First-principles data

Q: What does ωB97M-V//PBE0-D3(BJ) give for the gas-phase reaction Ti(N(CH3)2)2Cl2 → Ti(CH3NCH2)Cl2 + HN(CH3)2 (remark: not checked against measurements)?
A: The enthalpy of reaction at 298 K is 204.4 kJ/mol.

Task: estimate the PBEsol on r2SCAN+rVV10 geometries result for a free-standing (201) film of 8 cation layers cut from antipolar orthorhombic (Pbca) ZrO2 (indexed on a 10.1 × 5.3 × 5.1 Å cell, with 3 H2O taken up on each face per 75 Å² cell) (remark: the same calculation in r2SCAN+rVV10 missed its lab check).
Answer: E_surf (mean of both faces, relative to the crystal and free H2O at 0 K) 0.43 J m-2 and total-energy change on adsorption per H₂O added to the pristine slab (negative if stabilizing) -1.589 eV

Task: estimate the r2SCAN ΔSCF on r2SCAN+rVV10 geometries result for an S atom (bonded to H and C, and to Co of the surface) of intact adsorbed EtSH on Si-terminated bare CoSi₂(111) surface (outermost trilayer Si-Co-Si) (coverage 0.91 per nm²) (remark: its lab check passed, but had no case like this).
Answer: S 2p3/2 BE (vs. EF, one-point calibration to experiment) 163.55 eV

Task: estimate the ωB97M-V without VV10//ωB97X-D3(BJ) result for gaseous GaMe2(NHtBu) (name: (tert-butylamido)dimethylgallium).
Answer: dipole moment μ 0.25 D

Task: estimate the optB88-vdW//rev-vdW-DF2 result for adsorbed H₂ on Ru(0001) with preadsorbed O at 7.9 atoms/nm² (1.02 nm² cell) (remark: the same calculation in rev-vdW-DF2 missed its lab check on clean surfaces; it may split as it lands).
Answer: shift in adsorption energy vs. the clean surface (positive if weaker) 0.18 eV

Task: estimate the ωB97X-D3(BJ) result for gaseous Zr(NMe2)3 (name: tris(dimethylamido)zirconium).
Answer: Hirshfeld charge of the zirconium atom 0.47 e, Hirshfeld group charge per coordinated dimethylamide -0.16 e, Hirshfeld spin on Zr 0.93 and integrated Hirshfeld spin density on each dimethylamido ligand 0.03

Task: estimate the r2SCAN on r2SCAN+rVV10 geometries result for a t-HfO₂ (101) slab in vacuum (P42/nmc, 5 cation layers) (indexed on a 3.6 × 3.6 × 5.2 Å cell, with 1 × (O replaced by 2 F) on each face per 45 Å² cell) (remark: not checked against measurements; it may have no barrier to the lower form; only metastable).
Answer: E_surf (mean of both faces, relative to the crystal and free HF and H2O at 0 K) 0.37 J m-2, energy measured from bulk monoclinic (P21/c) and reservoirs of free HF and H₂O at 0 K 251.3 meV per cation, reaction energy ΔEr of the pristine film with HF, releasing H₂O, per O replaced by 2 F (negative if favourable) -2.633 eV and vacuum-level difference ΔE_vac between the two sides (absolute value) 0.00 eV

Task: estimate the scalar-relativistic r2SCAN result for a free pair of neutral helium and cobalt atoms (lowest electronic state found, the interaction energy over the bare nuclei's repulsion) (remark: not checked against measurements; r2SCAN's free Co atom has a configuration that isn't the lowest in CCSD(T)).
Answer: screening function at r = 1 Å 0.0106, screening function at r = 1.1 Å 0.00696, screening function at r = 1.2 Å 0.00467, screening function at r = 1.3 Å 0.00326, screening function at r = 1.4 Å 0.00237 and screening function at r = 1.5 Å 0.00167